Computed values

## AuSnInSe3 in Cmcm, (110) slab, thickness t = 11.5 Å
GAM results
IP: 5.2 eV

## Hf3S5Te in P31m, freestanding sheet, layer count 4
LDA results
remark: doubtful
IP: 5.9 eV

## InBSb2 in P3m1, (11-20) slab, thickness t = 8.1 Å
r2SCAN results
IP: 4.6 eV

## Na4InBr5 in I4/m, (001) slab, thickness t = 12.2 Å
r2SCAN results
IP: 5.3 eV

## As2O3, sheet
HLE17 results
IP: 7.7 eV

## Pb2SnS3 in Pmmn, (010) slab, thickness t = 12.4 Å
HSE06 results
IP: 4.2 eV

## WMoS3Se in Cm, freestanding sheet, 1 monolayer
LDA results
remark: doubtful
IP: 6.1 eV

## Cs2CaCdI6 in P-3m1, (10-10) slab, thickness t = 7.1 Å
PBEsol+D3(BJ) results
IP: 5.5 eV